Simulation summary

the reaction CoH(PF3)4* → CoH(PF3)3* + PF3* on Si-terminated CoSi2(111) whose surface already holds 4.0 CH3 per nm² (1.49 nm² cell) was studied in rev-vdW-DF2 (remark: this method missed its lab check on clean surfaces' barriers; the barrier may be too high, as the path starts above the reactants' lowest state; the layer rearranges into a higher form than its reference, and a lower one may exist), where its activation barrier from the adsorbed reactant equals 1.88 eV, its energy of the transition state relative to the gas-phase reactant equals 1.40 eV and its energy of the transition state less that on the clean surface, both relative to the gas equals 0.31 eV.
the reaction Co(iPr-dad)2* → Co(CH3CH(CH3)NCHCNCH(CH3)CH3)(iPr-dad)* + H* on Co/Si-terminated CoSi(100) precovered with 3.8 I per nm² (1.56 nm² cell, iPr-dad: 1,4-diisopropyl-1,4-diazabutadiene) was studied in RPBE//rev-vdW-DF2 (remark: the search may have missed a lower arrangement of the layer; it binds differently on the clean surface), where its energy of the transition state less that on the clean surface, both relative to the gas equals 0.87 eV.
Within GGA-PBEsol, perovskite-type BaZrO3 in which tin replaces 2 of the zirconium atoms in 8 formula units (one quasi-random cell, stress-free, space group Cmcm) (remark: not checked against measurements; its symmetry isn't settled) is found to have a computed band gap of 3.3 eV.
the gas-phase dissociative electron attachment e⁻ + YPhCl2 → YCl2 + Ph⁻ was studied in PBE0-D3(BJ)//ωB97X-D3(BJ) (remark: not checked against measurements), where its thermochemical threshold energy at 0 K equals 2.41 eV.
Within a mean-field microkinetic model on r2SCAN+rVV10//rev-vdW-DF2 (worse than guessing on published processes), thermal ALD of CuAl on Al/Cu-terminated η2-CuAl(001) (axes b < c < a) from Cu(P(CH3)3)(acac), then Al(CH3)2Cl, then H2 (doses: 10 Pa for 2 s then 100 Pa for 10 s then 100 Pa for 10 s, with 5 s purges, acac: acetylacetonate) (remark: this model missed its lab check; growth from the precursor alone may be false; the model has no sink for the precursor's carbon, so any that stays limits growth; saturation is unsure, as dense layers rebuild the surface; self-limited growth, off the film's composition, with solid Al2O3 favoured) is found to have a net Al growth per cycle (200 °C) of 0.18 atoms/nm² and a net Cu growth per cycle (200 °C) of 0.41 atoms/nm².
interstitial O near SiO2 on the (0001) and (000-1) faces of 4H-SiC (3.1 Å into the amorphous SiO2 from interface 1, the Si face, (0001), of 4H-SiC against SiO2, bonded to 1 O + 1 Si at charge 0, bonded to 2 Si at charge -2) was studied in HSE (remark: one site in one model; this method missed its lab check), where its effective correlation energy U (charge -1) equals -0.48 eV.
The magnesium–cadmium complex (Mg_{Ga}–Cd_{Ga}) in wurtzite gallium mononitride (charge -1, spin 1/2, about Cs symmetry) was studied in HSE, where its net spin on all the Cd atoms equals 0.05 electrons, its net spin on all the Ga atoms equals -0.02 electrons, its net spin on all the Mg atoms equals 0.00 electrons and its net spin on all the N atoms equals 0.97 electrons.
O on N's site next to Y on Al's site in wurtzite AlN (space group P63mc) (charge 0, spin 1/2, about C1 symmetry, nucleus: O with 3 Al at 1.83 to 2.01 Å and 1 Y at 2.22 Å, part of the defect, 2.01 Å from the atom with the most spin) was studied in HSE (remark: this charge is never the stable one), where its principal ¹⁷O hyperfine value (smallest in size) equals -82.2 MHz, its principal ¹⁷O hyperfine value (middle in size) equals -83.4 MHz, its principal ¹⁷O hyperfine value (largest in size) equals -107 MHz and its core-polarization part of the isotropic ¹⁷O hyperfine coupling equals 4.68 MHz.
MoO2(acac)2 on O-precovered Mo(110) (4.6 O per nm²) (1.75 nm² cell, acac: acetylacetonate) was studied in optB88-vdW//rev-vdW-DF2 (remark: the same calculation in rev-vdW-DF2 missed its lab check on clean surfaces), where its adsorption energy (negative if bound) equals -5.48 eV.
an isolated Sb adatom on single-layer WS2 was studied in r2SCAN+rVV10, where its distance to the nearest S atom (at its lowest site) equals 3.60 Å, its height above the clean surface's outermost atom (at its lowest site) equals 3.13 Å, its Bader charge (at its lowest site) equals 0.07 e and its magnitude of its Hirshfeld spin moment (at its lowest site) equals 2.72 μB.
the homogeneous gas-phase CuCl + GeH3 reaction producing a free copper atom plus GeH3Cl was studied in ωB97X-D3(BJ), where its Cu-Cl distance (reacting bond in the first reactant) equals 2.08 Å, its Cu-Cl Mayer bond order (reacting bond in the first reactant) equals 0.94 and its Hirshfeld charge on the Cu in the first reactant equals 0.42 e.
An O atom (bonded to 3 In; 3.52 Å from the defect) at an O vacancy (charge 0; the missing O was bonded to 2 In and 2 Ga; nearest metals Ga at 1.6 Å, In at 1.8 Å, In at 2.5 Å, Ga at 2.8 Å and Zn at 2.9 Å) in a-In–Ga–Zn–O with cation ratio In:Ga:Zn = 2:3:1 was studied in r²SCAN (remark: not checked against measurements; a learned potential made the glass; with the core hole its sign may differ), where its initial-state O 1s binding-energy shift (relative to its element's mean in the defect-free film) equals -0.16 eV and its initial-state O 1s binding-energy shift (relative to the same atom without the defect) equals 0.38 eV.
the reaction Cu(hfac)(cod)* + O* → Cu(cyclo[CH2CH2CHCHCH2CHCHCH])(hfac)* + OH* on Cu(111) (cod: 1,5-cyclooctadiene, hfac: hexafluoroacetylacetonate) was studied in harmonic transition-state theory on r2SCAN+rVV10//rev-vdW-DF2 (remark: the same calculation in rev-vdW-DF2 missed its lab check on barriers; a lower minimum lies just before the saddle), where its log10 of the forward rate constant in s⁻¹ (200 °C, per site at unit coverages) equals 9.5, its log10 of the forward rate constant in s⁻¹ (300 °C, per site at unit coverages) equals 10.0 and its log10 of the forward rate constant in s⁻¹ (400 °C, per site at unit coverages) equals 10.5.
Within rev-vdW-DF2//r2SCAN+rVV10, the reaction Zr(C2H5)3* + F* → Zr vacancy + ZrF(C2H5)3(g) at a top Zr atom (originally bonded to 6 F) on amorphous ZrF4 (1.39 nm² cell) (remark: not checked against measurements; one site of one small amorphous model) is found to have a desorption energy of the etch product of 2.28 eV.
Within r2SCAN with a full core hole, an O atom (neighbours Ga at 1.92 Å (which has 5 O), In at 2.06 Å (6 O), In at 2.13 Å (6 O)) in a-InGaO (In:Ga = 2:1) (defect-free, quenched sample 3, 1 eV broadening, energy scale calibrated to ZnO's measured peak) (remark: not checked against measurements; a learned potential made the glass) is found to have a peak cross-section of the O K-edge absorption (1st of 3 peaks) of 0.78 Mb, a peak cross-section of the O K-edge absorption (2nd of 3 peaks) of 0.79 Mb and a peak cross-section of the O K-edge absorption (3rd of 3 peaks) of 0.49 Mb.
a single Co adatom on Ru(0001) with a quarter monolayer of N was studied in GGA-PBEsol (remark: the added element's arrangement is assumed), where its distance to the nearest N atom (at its lowest site) equals 1.78 Å, its height above the clean surface's outermost atom (at its lowest site) equals 0.78 Å, its Bader charge (at its lowest site) equals 0.40 e and its magnitude of its Hirshfeld spin moment (at its lowest site) equals 1.49 μB.